Ba2Ni2Ga3 (space group C2/m) / r2SCAN meta-GGA / bare conduction-electron plasma energy E_p 3.30 eV / lowest principal unscreened plasma frequency 2.75 eV / energy of the lowest plasmon mode 11.05 eV / LSPR quality factor −ε′/ε″ (λ = 633 nm) 0.01 / solar absorptance of an opaque sample 45 % / daylight transmittance of a 10 nm film 29 %
C8H13NO5S (space group Cmc21, orthorhombic) / r2SCAN+rVV10 / Pugh's ratio B/G 2.51 / longitudinal acoustic velocity 3.65 km/s / v_t 1.86 km/s / mean sound velocity v_m 2.09 km/s / θ_D 300 K / minimum phonon thermal conductivity 0.96 W m⁻¹ K⁻¹